Computed values

Formula, Symmetry, Case, Functional, Vacuum work function [eV]
Sr3In4Ga2, C2/m, "(0 1 0) facet, 9.7 Å thick", r2SCAN meta-GGA, 3.62
AuAl2, -, "film with its surfaces parallel to the (311) planes, ~13 Å thick, outermost Al replaced by Ga", DFT (PBEsol), 4.69
MgPd3Au3, P6_3/m, "(10-11) facet, 7.6 Å thick", HSE06 hybrid DFT, 4.46
Y6RuGa2, P-62m, "(10-10) surface, 20.0 Å film", DFT (PBEsol), 3.07
Sc6Te3SeS2, C2/m, "(010) surface, 17.4 Å film", DFT (PBEsol), 3.26
Co3Ni, R-3m, "(11-20) facet, 7.3 Å thick", DFT (PBEsol), 4.49
CaScZnGa, -, "(110) film, about 7 Å thick, with La for the outermost Ca", vdW-DF-cx, 3.43
CuTeSe, P2_13, "(0 0 1) facet, 9.4 Å thick", BLYP, 4.77
PdNb2S4Se2, C2/m, "two-dimensional (2D) nanosheet, 1 monolayer", rVV10, 5.48
HfSe, I4_1md, "(1 0 0) facet, 7.0 Å thick", TASK, 3.88
ScHfN2, R-3m, "(11-20) surface, 7.9 Å film", r2SCAN+SOC, 2.59
Y2InP, R-3m, "(11-20) facet, 7.7 Å thick", WC, 3.11